{"formula": "SiO2(101) (α-cristobalite, single SiOH: 4.9 nm⁻²)", "case": "C atom (in a molecule with no bond to the surface; bonded to 3 H and N; one of 4 alike) of intact adsorbed tetramethylethylenediamine, θ = 0.61 nm⁻²", "xc": "PBEsol ΔSCF on r2SCAN+rVV10 geometries", "remark": "its lab check passed, but had no case like this", "core-level C 1s binding energy (from the vacuum level of the adsorbate-free surface, calibrated to one measured line) [eV]": 291.75}
{"formula": "sapphire (alumina)", "case": "Y substituting for Al next to Si substituting for Al, defect charge 0, electron spin 1/2, point symmetry ~C3", "xc": "r2SCAN on HSE06 geometries", "remark": "this charge is never the stable one", "net spin on all the Al atoms [electrons]": 0.02, "net spin on all the O atoms [electrons]": 0.43, "net spin on all the Si atoms [electrons]": 0.48, "net spin on all the Y atoms [electrons]": 0.06}
{"formula": "monoclinic hafnium oxide", "case": "interstitial Li next to Si substituting for Hf, in the q = +1 charge state", "xc": "r2SCAN meta-GGA", "remark": "such values missed their lab check", "initial-state O 1s binding-energy shift from the perfect crystal (one atom 1.5 Å from the defect's centre, the lower in value of 2 sorts there) [eV]": 0.45, "initial-state O 1s binding-energy shift from the perfect crystal (one atom 1.5 Å from the defect's centre, the higher in value of 2 sorts there) [eV]": 0.53, "initial-state O 1s binding-energy shift from the perfect crystal (one atom 2.0 Å from the defect's centre) [eV]": -0.24, "initial-state O 1s binding-energy shift from the perfect crystal (one atom 2.5 Å from the defect's centre) [eV]": 0.46, "initial-state O 1s binding-energy shift from the perfect crystal (one atom 2.7 Å from the defect's centre, the 3rd highest in value of 3 sorts there) [eV]": -0.55, "initial-state O 1s binding-energy shift from the perfect crystal (one atom 2.7 Å from the defect's centre, the 2nd highest in value of 3 sorts there) [eV]": 0.45}
{"formula": "Mg at the hcp Ru Σ13 (31-40)[0001] symmetric tilt boundary", "case": "replacing the least crowded ruthenium atom, one solute atom for every 0.83 nm²", "xc": "r2SCAN meta-GGA", "remark": "this method missed its lab check", "segregation energy from a substitutional site in bulk Ru (negative if bound) [eV]": -1.30}